Calculated properties

Er3NiGaS7 (P63) was studied in r²SCAN, where its highest phonon frequency equals 406 cm-1, its highest longitudinal phonon frequency at gamma equals 406 cm-1, its mean phonon frequency equals 199 cm-1, its Debye temperature of the mean phonon frequency equals 382 K, its widest phonon gap equals 50 cm-1 and its zero point energy equals 37.0 meV/atom. Within r²SCAN, tetragonal Sc3SnO (P4/mbm, no. 127) is found to have a highest phonon frequency of 407 cm-1, a mean phonon frequency of 216 cm-1, a Debye temperature of the mean phonon frequency of 415 K, a widest phonon gap of 27 cm-1, a zero point energy of 40.2 meV/atom and an isochoric specific heat at 298 K of 0.417 J/(g K). Within r²SCAN, tetragonal SnRuSbO6 (P42nm, no. 102) is found to have a highest phonon frequency of 759 cm-1, a mean phonon frequency of 392 cm-1, a Debye temperature of the mean phonon frequency of 752 K, a widest phonon gap of 94 cm-1, a zero point energy of 72.9 meV/atom and an isochoric specific heat at 298 K of 0.376 J/(g K). Within r²SCAN, Ti3GaC2 MAX phase is found to have a highest phonon frequency of 706 cm-1, a mean phonon frequency of 371 cm-1, a Debye temperature of the mean phonon frequency of 712 K, a widest phonon gap of 143 cm-1, a zero point energy of 69.0 meV/atom and an isochoric specific heat at 298 K of 0.474 J/(g K). tetragonal Ag2MnGeTe4 (I-42m, no. 121) was studied in r2SCAN+rVV10 (remark: may be too low, without LO-TO splitting), where its highest phonon frequency equals 227 cm-1. Within r2SCAN+U, triclinic MnFeTi2O6 (P1, no. 1) is found to have a highest phonon frequency of 741 cm-1, a highest longitudinal phonon frequency at gamma of 739 cm-1, a mean phonon frequency of 361 cm-1, a Debye temperature of the mean phonon frequency of 692 K, a widest phonon gap of 0 cm-1 and a zero point energy of 67.0 meV/atom. Within r²SCAN, trigonal BaBiRuO6 (P312, no. 149) is found to have a highest phonon frequency of 648 cm-1, a mean phonon frequency of 324 cm-1, a Debye temperature of the mean phonon frequency of 621 K, a widest phonon gap of 92 cm-1, a zero point energy of 60.2 meV/atom and an isochoric specific heat at 298 K of 0.326 J/(g K). Y3C (Immm) was studied in r2SCAN+rVV10, where its highest phonon frequency equals 440 cm-1, its mean phonon frequency equals 187 cm-1, its Debye temperature of the mean phonon frequency equals 359 K, its widest phonon gap equals 81 cm-1, its zero point energy equals 34.8 meV/atom and its isochoric specific heat at 298 K equals 0.329 J/(g K). trigonal Ba6PtTi5O18 (P3m1, no. 156) was studied in r²SCAN, where its highest phonon frequency equals 789 cm-1, its mean phonon frequency equals 317 cm-1, its Debye temperature of the mean phonon frequency equals 609 K, its widest phonon gap equals 24 cm-1, its zero point energy equals 59.0 meV/atom and its isochoric specific heat at 298 K equals 0.388 J/(g K). Within r2SCAN+rVV10, Tl2CdBr4 (Pbam) is found to have a highest phonon frequency of 175 cm-1, a highest longitudinal phonon frequency at gamma of 175 cm-1, a mean phonon frequency of 77 cm-1, a Debye temperature of the mean phonon frequency of 149 K, a widest phonon gap of 12 cm-1 and a zero point energy of 14.4 meV/atom. Within r²SCAN, Tb3GaO6 (Cmc21) is found to have a highest phonon frequency of 683 cm-1, a highest longitudinal phonon frequency at gamma of 683 cm-1, a mean phonon frequency of 325 cm-1, a Debye temperature of the mean phonon frequency of 624 K, a widest phonon gap of 28 cm-1 and a zero point energy of 60.5 meV/atom. Within r²SCAN, triclinic calcium pyrovanadate (P-1, no. 2) is found to have a highest phonon frequency of 991 cm-1, a highest longitudinal phonon frequency at gamma of 990 cm-1, a mean phonon frequency of 385 cm-1, a Debye temperature of the mean phonon frequency of 739 K, a widest phonon gap of 71 cm-1 and a zero point energy of 71.7 meV/atom. Within r2SCAN+U, rhombohedral V3MoO6 (R3, no. 146) is found to have a highest phonon frequency of 671 cm-1, a mean phonon frequency of 368 cm-1, a Debye temperature of the mean phonon frequency of 707 K, a widest phonon gap of 13 cm-1, a zero point energy of 68.5 meV/atom and an isochoric specific heat at 298 K of 0.550 J/(g K). orthorhombic ZrVP (Pnma, no. 62) was studied in r²SCAN, where its highest phonon frequency equals 406 cm-1, its mean phonon frequency equals 258 cm-1, its Debye temperature of the mean phonon frequency equals 495 K, its widest phonon gap equals 34 cm-1, its zero point energy equals 48.0 meV/atom and its isochoric specific heat at 298 K equals 0.377 J/(g K). Y3MnGaS7 (P63) was studied in r²SCAN, where its highest phonon frequency equals 398 cm-1, its highest longitudinal phonon frequency at gamma equals 398 cm-1, its mean phonon frequency equals 202 cm-1, its Debye temperature of the mean phonon frequency equals 387 K, its widest phonon gap equals 42 cm-1 and its zero point energy equals 37.5 meV/atom. Within r²SCAN, monoclinic Ag4P2S7 (C2/c, no. 15) is found to have a highest phonon frequency of 597 cm-1, a highest longitudinal phonon frequency at gamma of 591 cm-1, a mean phonon frequency of 212 cm-1, a Debye temperature of the mean phonon frequency of 406 K, a widest phonon gap of 84 cm-1 and a zero point energy of 39.4 meV/atom. triclinic Rh(O2)F4 (P-1, no. 2) was studied in r2SCAN+rVV10 (remark: may be too low, without LO-TO splitting), where its highest phonon frequency equals 1599 cm-1. Within r2SCAN+rVV10, orthorhombic Cs2Te5 (Cmcm, no. 63) is found to have a highest phonon frequency of 174 cm-1, a highest longitudinal phonon frequency at gamma of 172 cm-1, a mean phonon frequency of 76 cm-1, a Debye temperature of the mean phonon frequency of 145 K, a widest phonon gap of 34 cm-1 and a zero point energy of 14.1 meV/atom. rhombohedral CaPt(BO3)2 (R-3, no. 148) was studied in r²SCAN, where its highest phonon frequency equals 1361 cm-1, its highest longitudinal phonon frequency at gamma equals 1361 cm-1, its mean phonon frequency equals 542 cm-1, its Debye temperature of the mean phonon frequency equals 1040 K, its widest phonon gap equals 254 cm-1 and its zero point energy equals 100.9 meV/atom. monoclinic GdWO4Cl (C2/m, no. 12) was studied in r²SCAN, where its highest phonon frequency equals 1005 cm-1, its highest longitudinal phonon frequency at gamma equals 1001 cm-1, its mean phonon frequency equals 325 cm-1, its Debye temperature of the mean phonon frequency equals 623 K, its widest phonon gap equals 378 cm-1 and its zero point energy equals 60.4 meV/atom. Within r2SCAN+U, monoclinic Sr2NiTeO6 (P21/c, no. 14) is found to have a highest phonon frequency of 757 cm-1, a mean phonon frequency of 323 cm-1, a Debye temperature of the mean phonon frequency of 620 K, a widest phonon gap of 108 cm-1, a zero point energy of 60.1 meV/atom and an isochoric specific heat at 298 K of 0.434 J/(g K). zinc metasilicate ilmenite was studied in r²SCAN, where its highest phonon frequency equals 918 cm-1, its highest longitudinal phonon frequency at gamma equals 918 cm-1, its mean phonon frequency equals 464 cm-1, its Debye temperature of the mean phonon frequency equals 890 K, its widest phonon gap equals 0 cm-1 and its zero point energy equals 86.3 meV/atom. monoclinic LaY2In3Te6 (C2/m, no. 12) was studied in r2SCAN+rVV10 (remark: may be too low, without LO-TO splitting), where its highest phonon frequency equals 181 cm-1. rhombohedral lithium iron(III) phosphate was studied in r2SCAN+U, where its highest phonon frequency equals 1274 cm-1, its highest longitudinal phonon frequency at gamma equals 1268 cm-1, its mean phonon frequency equals 484 cm-1, its Debye temperature of the mean phonon frequency equals 928 K, its widest phonon gap equals 276 cm-1 and its zero point energy equals 90.0 meV/atom. Ba2SnSe2S2 (P21/m) was studied in r2SCAN+rVV10, where its highest phonon frequency equals 377 cm-1, its highest longitudinal phonon frequency at gamma equals 377 cm-1, its mean phonon frequency equals 139 cm-1, its Debye temperature of the mean phonon frequency equals 267 K, its widest phonon gap equals 64 cm-1 and its zero point energy equals 25.9 meV/atom. Within r2SCAN+U, monoclinic Ba2Mn(PO4)2 (P21/c, no. 14) is found to have a highest phonon frequency of 1159 cm-1, a mean phonon frequency of 418 cm-1, a Debye temperature of the mean phonon frequency of 802 K, a widest phonon gap of 332 cm-1, a zero point energy of 77.8 meV/atom and an isochoric specific heat at 298 K of 0.442 J/(g K). rhombohedral SmSI (R-3m, no. 166) was studied in r2SCAN+rVV10, where its highest phonon frequency equals 311 cm-1, its highest longitudinal phonon frequency at gamma equals 311 cm-1, its mean phonon frequency equals 143 cm-1, its Debye temperature of the mean phonon frequency equals 275 K, its widest phonon gap equals 61 cm-1 and its zero point energy equals 26.6 meV/atom. orthorhombic Nd3GaO6 (Cmc21, no. 36) was studied in r²SCAN, where its highest phonon frequency equals 661 cm-1, its highest longitudinal phonon frequency at gamma equals 658 cm-1, its mean phonon frequency equals 310 cm-1, its Debye temperature of the mean phonon frequency equals 594 K, its widest phonon gap equals 36 cm-1 and its zero point energy equals 57.6 meV/atom. Within r²SCAN, Cu2HgGeSe3S (Cm) (remark: may be too low, without LO-TO splitting) is found to have a highest phonon frequency of 342 cm-1. paramontroseite VO2 (Pnma) was studied in r2SCAN+U, where its highest phonon frequency equals 824 cm-1, its highest longitudinal phonon frequency at gamma equals 824 cm-1, its mean phonon frequency equals 406 cm-1, its Debye temperature of the mean phonon frequency equals 778 K, its widest phonon gap equals 0 cm-1 and its zero point energy equals 75.5 meV/atom. Measurements on VO2 (P21/c) find a Debye temperature of 750 K. Within r²SCAN, delafossite YCuO2 (R-3m) is found to have a highest phonon frequency of 732 cm-1, a highest longitudinal phonon frequency at gamma of 725 cm-1, a mean phonon frequency of 302 cm-1, a Debye temperature of the mean phonon frequency of 580 K, a widest phonon gap of 125 cm-1 and a zero point energy of 56.2 meV/atom. Within r²SCAN, orthorhombic SrCa2WN4 (Pmn21, no. 31) is found to have a highest phonon frequency of 902 cm-1, a highest longitudinal phonon frequency at gamma of 894 cm-1, a mean phonon frequency of 344 cm-1, a Debye temperature of the mean phonon frequency of 660 K, a widest phonon gap of 136 cm-1 and a zero point energy of 63.9 meV/atom.